With r2SCAN meta-GGA, we obtain for Ti substituting for Cu at the coincidence interface of Al-terminated θ-CuAl2(001) with Ti(0001) (most stable site, one solute atom per 1.08 nm², matched at 3:15 surface cells, rotated by 15°, Ti strained by 0.1% and -3.6%) (remark: an idealized interface, with no sites tried inside the Ti; the partner has distorted; the host has moments that may be an artifact; the interface was relaxed in a higher electronic state) a shortest Ti-Al distance from the solute of 2.66 Å, a shortest Ti-Ti distance from the solute of 2.88 Å, a shortest Ti-Cu distance from the solute of 3.15 Å, a Hirshfeld magnetic moment of the Ti solute of 0.59 μB and a Voronoi volume of the Ti solute of 18.0 Å³.